Calculated properties

With r2SCAN+rVV10, we obtain for O6SnTiY2 [P21/m, monoclinic] a formation enthalpy of -3.3 eV atom⁻¹.

With DFT-r2SCAN, we obtain for FeMnN [Pmn21, orthorhombic] a formation enthalpy of -0.3 eV atom⁻¹.

Calculations on AcAgAlNbO6 [R3, rhombohedral] with DFT-r2SCAN yield a formation enthalpy of -2.8 eV atom⁻¹.

Calculations on Bi4NiY2 [P4/nmm, tetragonal] with r2SCAN+rVV10 yield a formation enthalpy of -0.6 eV atom⁻¹.

With r2SCANh, we obtain for Li3Mo4O5N3 [Cm] a formation enthalpy of -1.4 eV atom⁻¹.

With r2SCAN+U, we obtain for B2Ni5O10Sn [P21/c, monoclinic] a formation enthalpy of -1.7 eV atom⁻¹.

With r2SCAN+rVV10, we obtain for Al2F7O2 [P-1, triclinic] a formation enthalpy of -2.9 eV atom⁻¹.

Calculations on O7Rh2W [P21/c, monoclinic] with r2SCAN+rVV10 yield a formation enthalpy of -1.5 eV atom⁻¹.